When a (010) surface slab of ordered TaAs$_{0.5}$P$_{0.5}$ (t$_{film}$ ≈ 8 Å, surface ∥ parent {100}_tet, Bi replacing the outermost As) is calculated with LDA, the work function is 4.63 eV. We ran PBEsol on MoPO5 (space group P4/n) and found that its net moment is 0.14 μB/atom. When TaTi3Si4 (space group Pmmm) is calculated with WC, the density of states within about 0.4 eV of the Fermi level is 0.599 states/eV per atom. When trigonal HgCd$_{2}$S$_{2}$Se (space group P3m1) is calculated with HSE06@PBE, the computed smallest direct gap is 0.958 eV. We ran r2SCAN on the V$_{\mathrm{W}}$ (q = 0) defect in tetragonal intermetallic Ta$_{2}$W (space group P4/mmm) (24-atom supercell) and found that its mean outward shift of the defect site's first shell of neighbours is -0.028 Å and its largest shift of a host atom is 0.044 Å. We ran PET-MAD-S 1.6 (machine-learned potential) on the (0001) surface plane of trigonal Ir$_{2}$ZnSi$_{2}$ (iridium zinc silicide) (space group P-3m1) (11.0 Å thick film) and found that its surface energy is 1.55 J/m2. We ran PBEsol on the (100) surface plane of orthorhombic tin antimonide (SnSb) (space group Pmna) (6.0 Å thick film) and found that its surface energy is 0.35 J/m2. We ran vdW-DF2 on the V$_{\mathrm{Se}}$ (q = 0) defect in a sheet of Mo$_{3}$Se$_{2}$S$_{4}$ (36-atom supercell) and found that its electron affinity is 4.77 eV. We ran optB88-vdW on the (001) surface of ScAg2 (space group I4/mmm) (13.5 Å film) and found that its surface energy is 1.57 J/m2. When a sheet of Sn2GeS2Se4 is calculated with LDA (remark: doubtful), the electron affinity is 5.62 eV. When a two-dimensional crystal of monoclinic ordered Sn$_{0.5}$Ge$_{0.5}$Se (space group P2$_{1}$/m) (1-layer) is calculated with PBE0@PBE, the computed smallest direct gap is 2.217 eV. When the V$_{\mathrm{Ge}}$ (q = 0) defect in cubic germanium nitride (Ge$_{3}$N$_{4}$) (space group I-43d) (N-rich case, periodic cell with 28 atoms) is calculated with PBE, the defect formation energy is 7.66 eV. When monoclinic Hg$_{3}$CdSeTe$_{3}$ (space group Cm) is calculated with Stillinger-Weber (force field), the shear modulus (Hill average) is 17.03 GPa, the Young's modulus (Hill average) is 45.32 GPa, the highest zone-centre vibration of the computed cell is 225.5 cm⁻¹, the energy of mixing from Cd4SeTe3 and Hg4SeTe3 in the Cm structure is -9.297 meV/atom, the Poisson's ratio (Hill average) is 0.331 and the longitudinal speed of sound in a polycrystal is 2.982 km/s. We ran PBE on the (110) surface plane of monoclinic MnFeB$_{8}$ (manganese iron boride) (space group P2/m) (7.5 Å thick film) and found that its surface energy is 1.76 J/m2. When the (11-20) surface plane of hexagonal Zn$_{2}$ScTe$_{3}$H (space group P-6m2) (7.8 Å thick film) is calculated with PBEsol, the electron affinity is 4.55 eV. We ran PBEsol on the (010) surface of PtNiGe2 (space group P21/m) (7.2 Å film) and found that its density of states within about 0.2 eV of the Fermi level is 0.516 states/eV per atom.